Within r²SCAN+rVV10, Rb2TlRhBr6 (Fm-3m) is found to have a Rb 4p PDOS per atom integrated over occupied states of 6.0, a barycentre of the filled part of the Rb 4p band referenced to the valence band edge E_v of -10.13 eV, a Tl 6s PDOS per atom integrated over occupied states of 1.8, a barycentre of the filled part of the Tl 6s band referenced to the valence band edge E_v of -3.88 eV, a Tl 6p PDOS per atom integrated over occupied states of 1.0 and a Rh 4d PDOS per atom integrated over occupied states of 7.8. Sr4Ga3Sn (Pmm2) was studied in r²SCAN, where its Sn 5p PDOS per atom integrated over occupied states equals 3.6 and its mean energy of the filled tin 5p states measured from the Fermi level equals -1.68 eV.